{"formula": "diamond cubic Si", "case": "B interstitial (B(i)), charge +1, no free-carrier scattering, 1e20 defects/cm³", "xc": "HSE06 (partly with r2SCAN force constants) + T-matrix and Boltzmann transport", "remark": "the same calculation in r2SCAN missed its lab check on dopants that give free carriers; from a small supercell, whose images affect the defect strongly", "⟨τph-def⁻¹⟩ at 1 THz (IFC perturbation only) [ns⁻¹]": 0.013, "⟨τph-def⁻¹⟩ at 1.5 THz (IFC perturbation only) [ns⁻¹]": 0.086, "⟨τph-def⁻¹⟩ at 2 THz (IFC perturbation only) [ns⁻¹]": 0.35, "⟨τph-def⁻¹⟩ at 3 THz (IFC perturbation only) [ns⁻¹]": 4.3, "⟨τph-def⁻¹⟩ at 4 THz (IFC perturbation only) [ns⁻¹]": 44, "⟨τph-def⁻¹⟩ at 6 THz (IFC perturbation only) [ns⁻¹]": 140}
{"formula": "gaseous CH2SiMe3⁺", "case": "rearranged, cation of: trimethylsilylmethyl radical", "xc": "ωB97M-V//ωB97X-D3(BJ)", "ground state multiplicity M": 1}
{"formula": "bare RuAl (110) substrate", "case": "Cl atom (bonded to W, and to Ru of the surface; one of 4 alike) of intact adsorbed WCl5, coverage 1.00 per nm²", "xc": "r2SCAN on r2SCAN+rVV10 geometries", "remark": "at best metastable, as a reacted form is lower", "Bader charge on Cl in the ground state [e]": -0.50}
{"formula": "clean Ir(111) surface", "case": "F atom (bonded to C; one of 2 alike) of intact adsorbed CF2, coverage 0.98 per nm²", "xc": "r2SCAN+rVV10", "d_F-C [Å]": 1.36, "z coordinate relative to the highest non-hydrogen atom of the slab without adsorbate [Å]": 2.5}
{"formula": "TeO2 + O channel of gas-phase TeO3 dissociation", "xc": "PBE0-D3(BJ)//ωB97X-D3(BJ)", "remark": "not checked against measurements", "bond dissociation energy at 0 K [eV]": 1.76}
{"formula": "Zn3Lu", "sg": "Pnma", "case": "r2SCAN structure, axes b < a < c", "xc": "LAK", "average Fermi velocity [×10⁵ m/s]": 6.02}
{"formula": "hexagonal La2O3", "sg": "P-3m1", "case": "Se replacing O (SeO), on the 1a site with 6 La + 6 O neighbours at a mean 2.94 Å, in the growth that favours it most, with chemical potentials relative to the elements of -0.25 eV for Se and -1.69 eV for O", "xc": "r2SCAN with HSE06 band edges", "remark": "not checked against measurements", "formation energy at the VBM for charge state 0 [eV]": 1.81, "midgap formation energy [eV]": 1.81}
{"formula": "Br–Xe pair (neutral atoms, isolated)", "case": "lowest electronic state found, spin-unrestricted", "xc": "scalar-relativistic PBE0", "remark": "unlike r2SCAN's", "2M_S at R = 0.5 Å": 3}
{"formula": "second saddle point along the reaction path for Ge–Si bond rupture by HF in water-solvated GeH(OH)2-SiH3 (cluster model for SiGe)", "case": "3 further explicit waters, etchant at 1 mol/L, associative path; at this point: Ge-Si breaks", "xc": "B3LYP-D4/C-PCM", "Ge-Si bond distance (bond to the leaving group) [Å]": 3.499, "magnitude of the unstable-mode frequency [1/cm]": 68}
{"formula": "Rh2Si", "sg": "Pnma", "case": "(001) surface, outer planes as cut: Si/Rh/Rh/Si at depths of 0.0/0.7/1.5/2.1 Å, axes: 5.5 × 3.9 × 7.4 Å", "xc": "rev-vdW-DF2", "remark": "not checked against measurements", "E_surf (at mid-range chemical potentials) [J m-2]": 2.58, "E_surf (Si-poor limit) [J m-2]": 2.76, "E_surf (Si-rich limit) [J m-2]": 2.40}
{"formula": "amorphous InGaZnO4 of low density (5.53 g/cm³)", "case": "In atom (neighbours O at 2.05, 2.13, 2.16, 2.17 and 2.31 Å; nearest metal Ga at 3.10 Å; 2.26 Å from the defect) at an O vacancy (charge +2; the missing O was bonded to 2 In and 2 Ga; nearest metals In at 2.3 Å, Ga at 2.5 Å, In at 2.6 Å, Ga at 3.0 Å and Ga at 3.3 Å)", "xc": "LAK on r2SCAN geometries", "remark": "such values missed their lab check, which had only other elements; a learned potential made the glass", "¹¹⁵In quadrupole coupling C_Q (eQV_zz/h) [MHz]": 264, "asymmetry parameter η of the electric field gradient tensor": 0.31}
{"formula": "amorphous In-Zn-O with In:Zn = 1:5", "case": "O atom (bonded to 1 In and 3 Zn; 3.48 Å from the defect) at an O vacancy holding one H (charge -1; as H on metal; the missing O was bonded to 4 Zn; nearest metals Zn at 1.8 Å, Zn at 1.9 Å, Zn at 2.2 Å, Zn at 2.8 Å and Zn at 3.4 Å)", "xc": "r2SCAN", "remark": "not checked against measurements; a learned potential made the glass; it may ionize in a larger cell; metals trap two of the electrons, and in HSE06 such forms are almost never as stable as charge +1; without the cell's charged background, about 0.2 eV higher per unit of positive charge; with the core hole its sign may differ", "initial-state chemical shift of the O 1s binding energy from its mean in the defect-free film [eV]": 0.25, "initial-state contribution to the O 1s binding energy shift, referenced to the same atom with no defect present [eV]": 0.05}
{"formula": "the gas-phase ion-pair formation e⁻ + SbH2(NEtMe) → SbH(NEtMe)⁺ + H⁻ + e⁻", "xc": "ωB97M-V//ωB97X-D3(BJ)", "remark": "not checked against measurements", "Eth (thermochemical, 0 K) [eV]": 8.55}
{"formula": "amorphous In-Ga-Zn oxide (In:Ga:Zn = 2:1:1)", "case": "In atom (bonded to 6 O; 3.84 Å from the defect) at an O vacancy holding one H (charge +1; as H on metal; the missing O was bonded to 1 In, 1 Ga and 1 Zn; nearest metals Zn at 1.7 Å, In at 2.1 Å, Ga at 2.5 Å, Ga at 3.0 Å and Zn at 3.6 Å)", "xc": "LAK on r2SCAN geometries", "remark": "such values missed their lab check, which had only other elements; a learned potential made the glass; includes a lasting rearrangement of the glass", "¹¹⁵In quadrupole coupling C_Q (eQV_zz/h) [MHz]": 285}
{"formula": "surface reaction CH2C(ads) → CH2(ads) + C(ads) on aluminum-terminated γ-TiAl(110)", "xc": "rev-vdW-DF2", "remark": "not checked against measurements", "reaction energy with each species adsorbed separately [eV]": -0.28}
{"formula": "wet-chemical scission of the yttrium silicate model compound Y(OH)2(H2O)–OSi(OH)3 at its Y–O linkage by HF combined with H3O⁺ in aqueous medium", "case": "3 further explicit waters, etchant at 1 mol/L, its parts already together, a path on which the metal first binds the new group", "xc": "r2SCAN-D4/SMD//B3LYP-D4", "remark": "this method missed its lab check; in ωB97M-V/SMD it lies below a neighboring minimum, so is no barrier from that side; includes the metal's uptake of water; the metal may hold too few waters; forms with a further bridge, which can be much lower, were left out", "G(TS2, 2 H transfers) − G(separated reactants) at 25 °C [kJ/mol]": -148.8, "free energy of the third transition state (Y-O bond breaking) with respect to the isolated reactants at 25 °C [kJ/mol]": -125.4}
{"formula": "gas-phase dissociative ionization e⁻ + BMe(NMe2)2 → B(NMe2)2 + CH3⁺ + 2 e⁻", "xc": "B2GP-PLYP-D3(BJ)//ωB97X-D3(BJ)", "remark": "not checked against measurements", "Eth (thermochemical, 0 K) [eV]": 13.95}
{"formula": "Cl–Xe pair (neutral atoms, isolated)", "case": "lowest electronic state found, spin-unrestricted", "xc": "scalar-relativistic r2SCAN", "2M_S at R = 0.3 Å": 3, "2M_S at R = 0.35 Å": 3, "2M_S at R = 0.4 Å": 1, "2M_S at R = 0.45 Å": 1, "2M_S at R = 0.5 Å": 3, "2M_S at R = 0.6 Å": 3}
{"formula": "AlP", "sg": "F-43m", "case": "perfect 0° (screw) dislocation, Burgers vector 1/2⟨110⟩, line along ⟨110⟩, core structure: shuffle set, in the middle of a six-membered ring, dipole array with cores 19 Å apart", "xc": "dielectric-dependent r2SCAN hybrid on r2SCAN geometries", "remark": "the same calculation in HSE06 missed its lab check", "highest occupied level relative to the bulk VBM (bulk band gap 2.58 eV) [eV]": 0.27, "lowest unoccupied level relative to the bulk VBM (bulk band gap 2.58 eV) [eV]": 2.47}
{"formula": "hexagonal GaN", "case": "F–H complex (F(N)–H(i)), in its lowest form at each charge", "xc": "DD-r2SCAN", "remark": "not checked against measurements", "lowest eigenvalue of the elastic dipole tensor in charge state +1, with the Fermi level at the VBM (positive for lattice expansion) [eV]": 7.3, "intermediate principal component of the defect elastic dipole in charge state +1, Fermi energy at the valence-band maximum, positive for a defect that expands the host [eV]": 9.8, "largest elastic dipole eigenvalue at charge +1, Fermi energy at the valence-band maximum (positive if the lattice expands) [eV]": 17.3}
{"formula": "step in which adsorbed RhCl(CO)2 and adsorbed O react to give adsorbed RhCl(CO) and adsorbed CO2 on Rh(111)", "xc": "rev-vdW-DF2", "remark": "this method puts whole depositions too far uphill", "reaction energy with each species adsorbed separately [eV]": 0.55}
{"formula": "HfSi2", "sg": "Cmcm", "case": "C interstitial (C(i))", "xc": "PBEsol", "remark": "not checked against measurements", "E_f − E_f,min for C sites, Hf-rich limit bounded by zero native defect formation energy [eV]": 1.17, "E_f − E_f,min for C sites, Si-rich limit bounded by zero native defect formation energy [eV]": 0.87, "formation energy relative to the most stable C site, at the midpoint of the chemical potential range [eV]": 0.55}
{"formula": "anatase-phase TiO2 with 2 Sr substituted for Ti and 2 O atoms removed in a cell of 8 formula units", "case": "lowest arrangement found, stress-free, space group P-1, the ideal anatase cell's axes a ≤ b, single domain at 0 K and fixed strain", "xc": "PBEsol", "remark": "the same calculation in r2SCAN+rVV10 missed its lab check; the anatase cell is probably only metastable; the anatase cell is partly reconstructed", "min. principal dielectric constant (static)": 11.2, "second-largest principal static dielectric constant": 14.9, "largest principal component of the total (electronic + ionic) static dielectric tensor": 17.8}
{"formula": "a shorted capacitor of tetragonal (P4mm) BaTiO3 (001) between Ir-ended IrAl(001) electrodes", "case": "17 cation planes thick, ending in BaO, CsCl-type IrAl strained to fit the film, abrupt single-domain model, planes counted from the interface that the polarization points away from", "xc": "r2SCAN+rVV10", "remark": "not checked against measurements; the electrode is strained by up to 6.2%", "out-of-plane polar offset Δz(cation–anion) at cation plane 7 [Å]": 0.17, "out-of-plane polar offset Δz(cation–anion) at cation plane 8 [Å]": 0.17, "out-of-plane polar offset Δz(cation–anion) at cation plane 9 [Å]": 0.17, "out-of-plane polar offset Δz(cation–anion) at cation plane 10 [Å]": 0.17, "out-of-plane polar offset Δz(cation–anion) at cation plane 11 [Å]": 0.17, "out-of-plane polar offset Δz(cation–anion) at cation plane 12 [Å]": 0.17}
{"formula": "CH3CHI⁺ + H dissociation pathway of isolated C2H5I⁺", "case": "parent molecule: iodoethane", "xc": "ωB97M-V//ωB97X-D3(BJ)", "remark": "not checked against measurements", "ΔE_diss(0 K) [eV]": 2.66}
{"formula": "non-crystalline In–Ga–Zn oxide with [In]:[Ga]:[Zn] = 2:1:2", "case": "O atom (bonded to 3 In at 2.07 to 2.16 Å), defect-free, quenched sample 2", "xc": "HSE06 on r2SCAN geometries", "remark": "such values missed their lab check; a learned potential made the glass", "¹⁷O quadrupole coupling C_Q (eQV_zz/h) [MHz]": 5.29}
{"formula": "gas-phase reaction AsEt2 → AsEt + Et", "xc": "a collision-limit estimate on ωB97M(2)//PBE0-D3(BJ)", "remark": "not checked against measurements", "log₁₀ of the upper-bound high-pressure-limit rate coefficient in s⁻¹ at 200 °C": -7.3, "log₁₀ of the upper-bound high-pressure-limit rate coefficient in s⁻¹ at 300 °C": -2.5, "log₁₀ of the upper-bound high-pressure-limit rate coefficient in s⁻¹ at 400 °C": 0.8}
{"formula": "dipolar dissociation (DD) channel e⁻ + GeH2Br2 → H⁻ + [GeHBr2]⁺ + e⁻ (gas phase)", "xc": "ωB97M-V//ωB97X-D3(BJ)", "remark": "not checked against measurements", "Eth (thermochemical, 0 K) [eV]": 10.48}
{"formula": "the gas-phase reaction GeCl3(O2CH) → GeHCl3 + CO2", "xc": "transition-state theory on ωB97M-V//PBE0-D3(BJ)", "remark": "not checked against measurements", "log10 of the high-pressure-limit rate constant in s⁻¹ at 200 °C": -10.1, "log10 of the high-pressure-limit rate constant in s⁻¹ at 300 °C": -6.0, "log10 of the high-pressure-limit rate constant in s⁻¹ at 400 °C": -3.2}
{"formula": "polar orthorhombic (Pca21) Hf0.5Zr0.5O2 with Mn on 9.38% of the cation sites and compensating vacancies on 4.69% of the O sites", "case": "stress-free, one quasi-random Zr15Hf14Mn3O61 cell, single domain, axis 1 the long one and 3 along the polarization as counted from fluorite", "xc": "r2SCAN", "remark": "not checked against measurements", "33 component of the piezoelectric stress tensor e [C/m2]": -0.94, "31 component of the piezoelectric stress tensor e [C/m2]": -0.49, "32 component of the piezoelectric stress tensor e [C/m2]": -1.16, "15 component of the piezoelectric stress tensor e [C/m2]": 0.06, "24 component of the piezoelectric stress tensor e [C/m2]": 0.77}
{"formula": "α-cristobalite SiO2(101) with single silanols (one OH per surface Si) at 4.9 per nm²", "case": "reaction O-HfCl3* + MeNH2 → O-HfCl2(NHMe)* + HCl (co-reactant's ligand exchange; following O-H* + HfCl4 → O-HfCl3* + HCl; the grafted Hf is bonded to one O and one OH of the surface), 1.63 nm² cell", "xc": "r2SCAN+rVV10", "remark": "the saddle may be that of another motion", "zero-point energy correction to the activation energy from the adsorbed state [eV]": -0.20, "ΔZPE of the transition state relative to the separated reactants [eV]": -0.10}
{"formula": "perovskite compound LaYbO3", "case": "stress-free, space group Pnma, pseudocubic axes a ≤ b ≤ c", "xc": "PBEsol on r2SCAN+rVV10 geometries", "remark": "this method missed its lab check", "optical dielectric constant along the a axis": 4.72, "ε^∞_bb": 4.72, "electronic (ion-clamped) permittivity along c": 4.51}